{"compound": "gas-phase reaction Si(OCH3)3(CH2CH2CH3) + SiH3NHSiH3 → Si(OCH3)2(N(SiH3)2)(CH2CH2CH3) + CH3OH", "system": "second reactant: a molecular model of an imide bridge; surface modeled: silicon nitride", "method": "ωB97M-V//ωB97X-D3(BJ)", "Eckart tunneling coefficient of the highest-lying transition state at 100 °C": 1.5, "Eckart tunneling coefficient of the highest-lying transition state at 200 °C": 1.3, "Eckart tunneling coefficient of the highest-lying transition state at 300 °C": 1.2, "Eckart tunneling coefficient of the highest-lying transition state at 400 °C": 1.1}
{"compound": "gas-phase conversion of GeCl4 to GeCl3SiH3 via silylation by Si2H6 with release of SiH3Cl", "method": "ωB97M-V//ωB97X-D3(BJ)", "Eckart tunneling coefficient of the highest-lying transition state at 100 °C": 1, "Eckart tunneling coefficient of the highest-lying transition state at 200 °C": 1, "Eckart tunneling coefficient of the highest-lying transition state at 300 °C": 1, "Eckart tunneling coefficient of the highest-lying transition state at 400 °C": 1}
{"compound": "the gas-phase protolysis WCl5 + (CH3)3CNH2 → W((CH3)3CNH)Cl4 + HCl", "method": "ωB97M-V//ωB97X-D3(BJ)", "Eckart tunneling coefficient of the highest-lying transition state at 100 °C": 1.2, "Eckart tunneling coefficient of the highest-lying transition state at 200 °C": 1.1, "Eckart tunneling coefficient of the highest-lying transition state at 300 °C": 1.1, "Eckart tunneling coefficient of the highest-lying transition state at 400 °C": 1.1}
{"compound": "ligand redistribution TiF4(g) + BCl3(g) → TiClF3(g) + BCl2F(g)", "method": "ωB97M-V//ωB97X-D3(BJ)", "Eckart tunneling coefficient of the highest-lying transition state at 100 °C": 1, "Eckart tunneling coefficient of the highest-lying transition state at 200 °C": 1, "Eckart tunneling coefficient of the highest-lying transition state at 300 °C": 1, "Eckart tunneling coefficient of the highest-lying transition state at 400 °C": 1}
{"compound": "oxidative addition reaction PtCl2(CO) + Si2H6 → Pt(SiH3)2Cl2(CO) in the gas phase", "method": "ωB97M-V//ωB97X-D3(BJ)", "Eckart tunneling coefficient of the highest-lying transition state at 100 °C": 1, "Eckart tunneling coefficient of the highest-lying transition state at 200 °C": 1, "Eckart tunneling coefficient of the highest-lying transition state at 300 °C": 1, "Eckart tunneling coefficient of the highest-lying transition state at 400 °C": 1}
{"compound": "the gas-phase oxidative addition W(CO)5 + NH3 → WH(NH2)(CO)5", "method": "ωB97M-V//ωB97X-D3(BJ)", "Eckart tunneling coefficient of the highest-lying transition state at 100 °C": 2.1, "Eckart tunneling coefficient of the highest-lying transition state at 200 °C": 1.6, "Eckart tunneling coefficient of the highest-lying transition state at 300 °C": 1.4, "Eckart tunneling coefficient of the highest-lying transition state at 400 °C": 1.2}
{"compound": "the gas-phase ligand exchange RhCp(CO)2 + Al(CH3)3 → Rh(CH3)(CO)2 + Al(CH3)2Cp", "method": "ωB97M-V//ωB97X-D3(BJ)", "Eckart tunneling coefficient of the highest-lying transition state at 100 °C": 1, "Eckart tunneling coefficient of the highest-lying transition state at 200 °C": 1, "Eckart tunneling coefficient of the highest-lying transition state at 300 °C": 1, "Eckart tunneling coefficient of the highest-lying transition state at 400 °C": 1}
{"compound": "the gas-phase oxidative addition CoCp(CO) + CH3OH → CoH(CH3O)Cp(CO)", "method": "ωB97M-V//ωB97X-D3(BJ)", "κ_Eckart (singlet path, highest TS, 100 °C)": 2.4, "κ_Eckart (singlet path, highest TS, 200 °C)": 1.7, "κ_Eckart (singlet path, highest TS, 300 °C)": 1.4, "κ_Eckart (singlet path, highest TS, 400 °C)": 1.3}
{"compound": "gas-phase reaction Si(OCH3)3(CH2CH2CH3) + cyclo[NHSiH2NHSiH2] → Si(OCH3)2(CH2CH2CH3)(cyclo[NSiH2NHSiH2]) + CH3OH", "system": "second reactant: a molecular model of a silazane ring of two Si; surface modeled: silicon nitride", "method": "ωB97M-V//ωB97X-D3(BJ)", "Eckart tunneling coefficient of the highest-lying transition state at 100 °C": 2.7, "Eckart tunneling coefficient of the highest-lying transition state at 200 °C": 1.8, "Eckart tunneling coefficient of the highest-lying transition state at 300 °C": 1.5, "Eckart tunneling coefficient of the highest-lying transition state at 400 °C": 1.3}
{"compound": "gas-phase abstraction Ru(dmbd)(CO)3 + CH3 → Ru(CH3C(CH2)C(CH2)CH2)(CO)3 + CH4", "system": "dmbd: 2,3-dimethylbutadiene", "method": "ωB97M-V//ωB97X-D3(BJ)", "Eckart tunneling coefficient of the highest-lying transition state at 100 °C": 12, "Eckart tunneling coefficient of the highest-lying transition state at 200 °C": 4.2, "Eckart tunneling coefficient of the highest-lying transition state at 300 °C": 2.6, "Eckart tunneling coefficient of the highest-lying transition state at 400 °C": 2}
{"compound": "SiH(CH3)3 + HI → SiI(CH3)3 + H2 (gas-phase protonolysis)", "method": "ωB97M-V//ωB97X-D3(BJ)", "Eckart tunneling coefficient of the highest-lying transition state at 100 °C": 1.2, "Eckart tunneling coefficient of the highest-lying transition state at 200 °C": 1.1, "Eckart tunneling coefficient of the highest-lying transition state at 300 °C": 1.1, "Eckart tunneling coefficient of the highest-lying transition state at 400 °C": 1}
{"compound": "formation of Si(CH3)3 and HCl from SiCl(CH3)3 and a free H atom via gas-phase abstraction", "method": "ωB97M-V//ωB97X-D3(BJ)", "Eckart tunneling coefficient of the highest-lying transition state at 100 °C": 1, "Eckart tunneling coefficient of the highest-lying transition state at 200 °C": 1, "Eckart tunneling coefficient of the highest-lying transition state at 300 °C": 1, "Eckart tunneling coefficient of the highest-lying transition state at 400 °C": 1}
{"compound": "conversion of Ir(acac)(CO)2 to IrH(acac)I(CO)2 by vapor-phase oxidative addition of HI", "system": "acac: acetylacetonate", "method": "ωB97M-V//ωB97X-D3(BJ)", "Eckart tunneling coefficient of the highest-lying transition state at 100 °C": 1, "Eckart tunneling coefficient of the highest-lying transition state at 200 °C": 1, "Eckart tunneling coefficient of the highest-lying transition state at 300 °C": 1, "Eckart tunneling coefficient of the highest-lying transition state at 400 °C": 1}
{"compound": "gas-phase reaction CoCp(CO)2 + SiCl(OSiH3)3 → CoCl(CO)2 + Si(OSiH3)3(cyclo[CHCHCHCHCH])", "system": "second reactant: a molecular model of a chloride; surface modeled: silica", "method": "ωB97M-V//ωB97X-D3(BJ)", "κ_Eck (highest-energy TS, triplet channel, 100 °C)": 1, "κ_Eck (highest-energy TS, triplet channel, 200 °C)": 1, "κ_Eck (highest-energy TS, triplet channel, 300 °C)": 1, "κ_Eck (highest-energy TS, triplet channel, 400 °C)": 1}
{"compound": "gas-phase reaction Si(CH3)3(NHSi(CH3)3) + HOSiH2OSiH2OH → Si(CH3)3(OSiH2OSiH2OH) + Si(CH3)3(NH2)", "system": "path: proton relay through the neighboring OH; second reactant: a molecular model of a pair of neighbouring silanols; surface modeled: silica", "method": "ωB97M-V//ωB97X-D3(BJ)", "Eckart tunneling coefficient of the highest-lying transition state at 100 °C": 1, "Eckart tunneling coefficient of the highest-lying transition state at 200 °C": 1, "Eckart tunneling coefficient of the highest-lying transition state at 300 °C": 1, "Eckart tunneling coefficient of the highest-lying transition state at 400 °C": 1}
{"compound": "the gas-phase ligand exchange WH2Cp2 + Al(CH3)3 → WH(CH3)Cp2 + AlH(CH3)2", "method": "ωB97M-V//ωB97X-D3(BJ)", "Eckart tunneling coefficient of the highest-lying transition state at 100 °C": 1.2, "Eckart tunneling coefficient of the highest-lying transition state at 200 °C": 1.1, "Eckart tunneling coefficient of the highest-lying transition state at 300 °C": 1.1, "Eckart tunneling coefficient of the highest-lying transition state at 400 °C": 1.1}
{"compound": "the gas-phase protolysis HfF4 + HI → HfF3I + HF", "method": "ωB97M-V//ωB97X-D3(BJ)", "Eckart tunneling coefficient of the highest-lying transition state at 100 °C": 1, "Eckart tunneling coefficient of the highest-lying transition state at 200 °C": 1, "Eckart tunneling coefficient of the highest-lying transition state at 300 °C": 1, "Eckart tunneling coefficient of the highest-lying transition state at 400 °C": 1}
{"compound": "gas-phase reaction Mo(cyclo[CH2CHCHCHCHCHCH])(CO)2 + SiH3OH → MoH(cyclo[CH2CHCHCHCHCHCH])(OSiH3)(CO)2", "system": "second reactant: a molecular model of a lone silanol, in its smallest model; surface modeled: silica", "method": "ωB97M-V//ωB97X-D3(BJ)", "Eckart tunneling coefficient of the highest-lying transition state at 100 °C": 1.4, "Eckart tunneling coefficient of the highest-lying transition state at 200 °C": 1.3, "Eckart tunneling coefficient of the highest-lying transition state at 300 °C": 1.2, "Eckart tunneling coefficient of the highest-lying transition state at 400 °C": 1.1}
{"compound": "ligand redistribution MoOCl4(g) + Zn(C2H5)2(g) → MoO(C2H5)Cl3(g) + Zn(C2H5)Cl(g)", "method": "ωB97M-V//ωB97X-D3(BJ) (ωB97X-V for some structures)", "Eckart tunneling coefficient of the highest-lying transition state at 100 °C": 1, "Eckart tunneling coefficient of the highest-lying transition state at 200 °C": 1, "Eckart tunneling coefficient of the highest-lying transition state at 300 °C": 1, "Eckart tunneling coefficient of the highest-lying transition state at 400 °C": 1}
{"compound": "the gas-phase protolysis RuCp2 + HI → RuCpI + CpH", "method": "ωB97M-V//ωB97X-D3(BJ)", "Eckart tunneling coefficient of the highest-lying transition state at 100 °C": 1, "Eckart tunneling coefficient of the highest-lying transition state at 200 °C": 1, "Eckart tunneling coefficient of the highest-lying transition state at 300 °C": 1, "Eckart tunneling coefficient of the highest-lying transition state at 400 °C": 1}
{"compound": "gas-phase reaction MoOCl4 + Si(NH2)(OSiH3)3 → Mo(NHSi(OSiH3)3)(OH)Cl4", "system": "second reactant: a molecular model of an amino group on oxide; surface modeled: silicon oxynitride", "method": "ωB97M-V//ωB97X-D3(BJ) (ωB97X-V for some structures)", "Eckart tunneling coefficient of the highest-lying transition state at 100 °C": 2.2, "Eckart tunneling coefficient of the highest-lying transition state at 200 °C": 1.6, "Eckart tunneling coefficient of the highest-lying transition state at 300 °C": 1.4, "Eckart tunneling coefficient of the highest-lying transition state at 400 °C": 1.2}
{"compound": "reaction TiF4(g) + SiH3N(CH3)2(g) → Ti(N(CH3)2)F3(g) + SiH3F(g) (ligand exchange)", "method": "ωB97M-V//ωB97X-D3(BJ)", "Eckart tunneling coefficient of the highest-lying transition state at 100 °C": 1, "Eckart tunneling coefficient of the highest-lying transition state at 200 °C": 1, "Eckart tunneling coefficient of the highest-lying transition state at 300 °C": 1, "Eckart tunneling coefficient of the highest-lying transition state at 400 °C": 1}
{"compound": "MoO2Br2 + HCl → MoO2BrCl + HBr (gas-phase protonolysis)", "method": "ωB97M-V//ωB97X-D3(BJ)", "Eckart tunneling coefficient of the highest-lying transition state at 100 °C": 1.2, "Eckart tunneling coefficient of the highest-lying transition state at 200 °C": 1.1, "Eckart tunneling coefficient of the highest-lying transition state at 300 °C": 1.1, "Eckart tunneling coefficient of the highest-lying transition state at 400 °C": 1.1}
{"compound": "gas-phase oxygen transfer Ru(chd)(CO)2 + N2O → RuO(chd)(CO)2 + N2", "system": "chd: 1,3-cyclohexadiene", "method": "ωB97M-V//ωB97X-D3(BJ)", "Eckart tunneling coefficient of the highest-lying transition state at 100 °C": 1.6, "Eckart tunneling coefficient of the highest-lying transition state at 200 °C": 1.3, "Eckart tunneling coefficient of the highest-lying transition state at 300 °C": 1.2, "Eckart tunneling coefficient of the highest-lying transition state at 400 °C": 1.2}